First-principles data

With PBE+D3(BJ), we obtain for a nanosheet of Na2H6SnSe6 an electron effective mass of 0.68 m_0.

With PBE, we obtain for Mg3Cd3SeTe5 [P3m1] an electron effective mass of 0.12 m_0.

Calculations on Ba2PbHfO6 [P4/mmm] with r²SCAN+rVV10 (remark: doubtful) yield an electron effective mass of 0.32 m_0.

With PBE, we obtain for BiAl3O6 [Cm] an electron effective mass of 1.22 m_0.

With SCAN, we obtain for InAlSb2 [R3m] (+0.75% (0001) biaxial strain) an electron effective mass of 0.04 m_0.

Calculations on GaAlBN3 [P3m1] (at p = 7.5 GPa) with PBE yield an electron effective mass of 0.41 m_0.

Calculations on Pb3Sn2ZnS6 [P4mm] with r²SCAN yield an electron effective mass of 0.33 m_0.

Calculations on Sc2AsPO8 [I-4m2] (under uniaxial strain of +3% in the [100] direction, other dimensions fixed) with r²SCAN (remark: doubtful) yield an electron effective mass of 0.90 m_0.

Calculations on cassiterite (SnO2) (at p = 8 GPa) with GLLB-SC yield an electron effective mass of 0.26 m_0. As measured, SnO2 (P42/mnm) at ambient pressure has an electron mass of 0.3 m_e (density-of-states).

With PBEsol, we obtain for orthorhombic LaScO3 [Pnma] (+2% (001) biaxial strain) an electron effective mass of 1.32 m_0.

Calculations on a sheet of Zr2S3Se (+1.6% biaxial strain in its plane) with LDA (VWN) (remark: doubtful) yield an electron effective mass of 4.20 m_0.

With PBE, we obtain for BeCdZn6S8 [P-42m] an electron effective mass of 0.19 m_0.

Calculations on TiGeO4 [Pmmm] (-2% uniaxial deformation along [100]) with PW91 yield an electron effective mass of 0.52 m_0.

With PBEsol, we obtain for witherite (BaCO3) an electron effective mass of 0.92 m_0.

Calculations on PbSnSSe [Amm2] (-2% uniaxial deformation along [100]) with r²SCAN+rVV10 yield an electron effective mass of 0.21 m_0.

With PBEsol, we obtain for Al2ZrO5 [Cmcm] (+1% biaxial strain in the (001) plane) (remark: doubtful) an electron effective mass of 1.46 m_0.